Crystal & System & Functional & Remark & Distance between the attacked Zr and the leaving O [angstrom] & d(Zr–S) between the attacked atom and the S from the molecule [angstrom] & Separation of the migrating hydrogen from the molecule-derived sulfur [angstrom] & Distance between the leaving O and the transferred H [angstrom] \\
\hline
amorphous phase of ZrO2 & reaction Zr-O + H2S → Zr-SH + H-O of one molecule with one Zr-O bond, reactant complex, one representative bond of original length 2.18 Å between the attacked Zr (bound to 7 O) and the leaving O (bound to 3 Zr, at 102° and 103° to the bond) & r2SCAN+rVV10 & a learned potential made the glass; other bonds change too & 2.12 & 2.88 & 1.35 & 2.46 \\